Crystal	System	Theory	Remark	Lower bound on the uptake rate on Ru(0001) relative to that on SiO₂ at 150 °C, as log10	Lower bound on the uptake rate on Ru(0001) relative to that on SiO₂ at 250 °C, as log10	Lower bound on the uptake rate on Ru(0001) relative to that on SiO₂ at 350 °C, as log10	log10(uptake rate on Ru(0001) / uptake rate on SiO₂) at 150 °C, upper limit	log10(uptake rate on Ru(0001) / uptake rate on SiO₂) at 250 °C, upper limit	log10(uptake rate on Ru(0001) / uptake rate on SiO₂) at 350 °C, upper limit
bare Ru(0001) as against amorphous SiO₂ with 4.1 × 10¹⁴ OH/cm²	initial uptake of Mo(C6H6)2 with no inhibitor, precursor at 10 Pa	transition-state theory on rev-vdW-DF2//r2SCAN+rVV10 (no better than guessing on published processes)	this method missed its lab check on sticking probabilities; first steps on ideal surfaces, not a film's selectivity; one patch of a glass that a learned potential made; the limits are for a further step that takes 1 s or no time; the slab has a lower form; this approach missed its lab check on selectivity; uptake on Ru(0001) may be too high; uptake on SiO2 may be too low	4.5	4.5	4.4	7.9	9.8	11.1